{"formula": "interstitial S atom at the asymmetric Σ75 interface joining (3 -4 0) and (2 -11 10) faces of fcc Cu grains, 52.2° misorientation", "case": "site no. 3 of 62 in order of increasing energy from a machine-learning potential, 1.04 solutes per nm²", "xc": "r2SCAN meta-GGA", "remark": "not checked against measurements", "energy change on moving the solute from its most stable site in bulk Cu to this site (negative if bound) [eV]": -1.06}